Calculated properties

Task: estimate the LAK on r2SCAN geometries result for a Ga atom (bonded to 5 O; 3.73 Å from the defect) at an O vacancy (charge +2; the missing O was bonded to 3 In and 1 Zn; nearest metals In at 2.1 Å, Zn at 2.2 Å, In at 2.4 Å, In at 2.9 Å and Ga at 3.0 Å) in amorphous InGaZnO4 (remark: such values missed their lab check; a learned potential made the glass; the sign means little, as η is near 1).
Answer: gallium-71 quadrupolar coupling C_Q -22.3 MHz

Task: estimate the r2SCAN with semicore states result for a Ga atom (bonded to 4 O at 1.79 to 1.95 Å) in amorphous oxide of Ga and Zn in the atomic ratio 1:5 (pristine, quenched model 2) (remark: such values missed their lab check; a learned potential made the glass).
Answer: gallium-71 quadrupolar coupling C_Q 31.8 MHz

Task: estimate the LAK on r2SCAN geometries result for a Ga atom (with a share of the trapped electrons; neighbours O at 1.88, 1.91 and 1.95 Å; nearest metal Ga at 2.44 Å; 3.81 Å from the defect) at interstitial H (charge -1; as a hydroxyl; nearest metals Ga at 2.4 Å, Ga at 2.5 Å, Ga at 2.5 Å, Ga at 2.6 Å and Ga at 2.7 Å) in non-crystalline Ga2O3 (remark: such values missed their lab check; a learned potential made the glass; metals trap two of the electrons, and in HSE06 such forms are almost never as stable as charge +1; includes a lasting rearrangement of the glass; the sign means little, as η is near 1).
Answer: gallium-71 quadrupolar coupling C_Q -20.3 MHz and asymmetry parameter η of the electric field gradient tensor 0.99

Task: estimate the r2SCAN with semicore states result for a Ga atom (bonded to 4 O at 1.82 to 1.89 Å) in amorphous 4:2:3 indium-gallium-zinc oxide (pristine, quenched model 3) (remark: such values missed their lab check; a learned potential made the glass).
Answer: gallium-71 quadrupolar coupling C_Q 18.5 MHz